EAM (force field) run on Co3NiPd4 (space group Pmm2) finished: lowest zone-center optical phonon frequency (negative if imaginary) = 44.05 1/cm
DFT (r2SCAN) run on Ca2CrO4 (space group I4/mmm) finished: ΔEf = -2.8 eV/atom
MACE-MPA-0 (machine-learned potential) run on FeInMnV (space group F-43m) finished: polycrystalline shear modulus in the Voigt-Reuss-Hill approximation = 55.94 GPa, polycrystalline Young's modulus (Hill) = 145.6 GPa, C11 = 167.8 GPa, C12 = 99.50 GPa, C44 = 77.83 GPa, VRH Poisson's ratio = 0.301
MS2 run on Ga4S2SeTe, sheet, uniaxial strain εxx = -1.5%, x ∥ shortest lattice vector finished: electron band mass = 0.35 m_e
SevenNet-0 (machine-learned potential) run on AsCaO6Sb (space group P312) finished: mean atomic volume = 13 A^3/atom
DFT (r2SCAN) run on hexagonal CW (space group P-6m2), under biaxial strain of -0.75% in the (11-20) plane finished: average DOS within approximately ±0.2 eV of the Fermi level = 0.134 states/eV per atom, strain energy Es = 3.323 meV atom⁻¹, average in-plane stress (tensile positive) = -6.822 GPa
hybrid DFT (HSE06) run on Hf2O8TiZr (space group C2/m) finished: electron band mass = 1.05 m_e
hybrid DFT (HSE06) run on CaI6KNaSr (space group R3), +2% [11-20] uniaxial strain finished: theoretical band gap = 5.1 eV
hybrid DFT (HSE06) run on Hf6MoSi (space group Pm-3) finished: average DOS within approximately ±0.2 eV of the Fermi level = 1.183 states/eV per atom
hybrid DFT (HSE06) run on CuMoSe4 (space group P-1), P-1 atomic arrangement with 67% mixed pairs finished: theoretical band gap = 0.0 eV
CHGNet 0.3.0 (machine-learned potential) run on GdSn3 (space group P4/mmm), -0.5% [110] uniaxial strain finished: strain energy Es = -0.035 meV atom⁻¹, uniaxial stress (tension positive) = 0.058 GPa
DFT (r2SCAN) run on Ag6AsPS6 (space group R3), under 0.5 GPa finished: mean atomic volume = 21 A^3/atom
AM05 run on AsSc4Se3 (space group I4/mmm) finished: mean atomic volume = 20 A^3/atom
DFT (LDA) run on AlCdCuS3 (space group Cm) (remark: doubtful: it includes the strain energy of another functional's geometry) finished: ΔEf = -0.8 eV/atom
PET-OMAD-S (machine-learned potential) run on CGe6PbSi6 (space group Cm), (001) plane strained biaxially by +1%, remaining dimensions unchanged finished: strain energy Es = 2.228 meV atom⁻¹, average in-plane stress (tensile positive) = 1.719 GPa
DFT-PBEsol run on Co4Nb5Ni2Ti (space group Imm2) finished: mean atomic volume = 14 A^3/atom
HISS run on Nb2Se3 (space group P21/m), +3% shear strain between [001] and [010] finished: average DOS within approximately ±0.2 eV of the Fermi level = 0.242 states/eV per atom, strain energy Es = 3.151 meV atom⁻¹, τ = 1.620 GPa
MN12-L run on BMg2N3Zn (space group P63/mmc), under biaxial strain of -0.75% in the (0001) plane finished: theoretical band gap = 0.9 eV
DFT (LDA) run on Zn2PSb3 (space group Cmc21) finished: average DOS within approximately ±0.4 eV of the Fermi level = 0.251 states/eV per atom
GLLB-SC run on chalcopyrite AgAlSe2 finished: theoretical minimum vertical band gap = 2.579 eV; vs lab value: band gap 2.55 eV (chalcopyrite)
vdW-DF-cx run on Cu3Hg4Pt (space group Pmmm) finished: average DOS within approximately ±0.2 eV of the Fermi level = 0.285 states/eV per atom
DFT (r2SCAN) run on SrAg4 (space group I4/mmm) finished: ΔEf = -0.1 eV/atom
HSEsol run on As4Ga7P3 (space group R3m) finished: theoretical band gap = 1.6 eV
PET-OMat-S (machine-learned potential) run on AgCo2Nb (space group Fm-3m) finished: mean atomic volume = 14 A^3/atom